crystal; space group; theory; result
BaCu₂H₄; Cc; r2SCAN; "m*_DOS (electrons) 1.2 m0; conduction-band effective DOS at 300 K 3.3e+19 cm⁻³; CB1–CB2 separation 0.12 eV; hole effective mass m_p* 1.1 m0; m_h* (DOS) 2.0 m0; 300 K effective density of valence-band states N_V 7.1e+19 cm⁻³"
ZnGeF₆; P3̄1c; r2SCAN; "m*_DOS (electrons) 0.51 m0; conduction-band effective DOS at 300 K 9.2e+18 cm⁻³; CB1–CB2 separation 1.96 eV; hole effective mass m_p* 11 m0; m_h* (DOS) 22 m0; 300 K effective density of valence-band states N_V 2.6e+21 cm⁻³"
BaAuNpO6; C2; r2SCAN; "m*_DOS (electrons) 19 m0; conduction-band effective DOS at 300 K 2.1e+21 cm⁻³; CB1–CB2 separation 0.42 eV; hole effective mass m_p* 3.6 m0; m_h* (DOS) 5.5 m0; 300 K effective density of valence-band states N_V 3.3e+20 cm⁻³"
KFeF3; Cmmm; r2SCAN+U; "m*_DOS (electrons) 1.1 m0; conduction-band effective DOS at 300 K 3.1e+19 cm⁻³; separation between the lowest conduction band and the next one of the same spin 0.18 eV; m_h* (DOS) 29 m0; 300 K effective density of valence-band states N_V 4e+21 cm⁻³; splitting between the top valence band and the next same-spin band 1.89 eV"
Ba2GeS3F2; Pnma; r2SCAN; "m*_DOS (electrons) 4.6 m0; conduction-band effective DOS at 300 K 2.5e+20 cm⁻³; CB1–CB2 separation 0.00 eV; hole effective mass m_p* 1.6 m0; m_h* (DOS) 2.9 m0; 300 K effective density of valence-band states N_V 1.3e+20 cm⁻³"
Cu₂HgSiS₄; I4̄2m; r2SCAN; "m*_DOS (electrons) 0.19 m0; conduction-band effective DOS at 300 K 2.2e+18 cm⁻³; CB1–CB2 separation 1.57 eV; hole effective mass m_p* 1.0 m0; m_h* (DOS) 2.8 m0; 300 K effective density of valence-band states N_V 1.2e+20 cm⁻³"
KClF; I4/mmm; r2SCAN; "m*_DOS (electrons) 2.4 m0; conduction-band effective DOS at 300 K 9.3e+19 cm⁻³; CB1–CB2 separation 2.95 eV; hole effective mass m_p* 3.0 m0; m_h* (DOS) 10 m0; 300 K effective density of valence-band states N_V 8.1e+20 cm⁻³"
Rb₂CdZn₂Se₄; C2/m; r2SCAN+rVV10; "m*_DOS (electrons) 0.21 m0; conduction-band effective DOS at 300 K 2.4e+18 cm⁻³; CB1–CB2 separation 0.68 eV; hole effective mass m_p* 0.87 m0; m_h* (DOS) 3.2 m0; 300 K effective density of valence-band states N_V 1.4e+20 cm⁻³"
LaScTe₃; Pnma; r2SCAN+rVV10; "m*_DOS (electrons) 1.9 m0; conduction-band effective DOS at 300 K 6.6e+19 cm⁻³; CB1–CB2 separation 0.00 eV; hole effective mass m_p* 0.34 m0; m_h* (DOS) 0.37 m0; 300 K effective density of valence-band states N_V 5.7e+18 cm⁻³"
BrF₄·2HF; Pc; r2SCAN+rVV10; "m*_DOS (electrons) 15 m0; conduction-band effective DOS at 300 K 1.4e+21 cm⁻³; separation between the lowest conduction band and the next one of the same spin 0.00 eV; hole effective mass m_p* 20 m0; m_h* (DOS) 18 m0; 300 K effective density of valence-band states N_V 1.9e+21 cm⁻³"
SrVN₂; P2₁/c; r2SCAN; "m*_DOS (electrons) 1.6 m0; conduction-band effective DOS at 300 K 4.9e+19 cm⁻³; CB1–CB2 separation 0.33 eV; hole effective mass m_p* 3.6 m0; m_h* (DOS) 9.7 m0; 300 K effective density of valence-band states N_V 7.5e+20 cm⁻³"
Cs₂UBr₂Cl₄; I4/mmm; r2SCAN+U; "m*_DOS (electrons) 20 m0; conduction-band effective DOS at 300 K 2.3e+21 cm⁻³; separation between the lowest conduction band and the next one of the same spin 0.42 eV; separation between the spin-up and spin-down conduction band minima 0.96 eV; hole effective mass m_p* 40 m0; m_h* (DOS) 18 m0"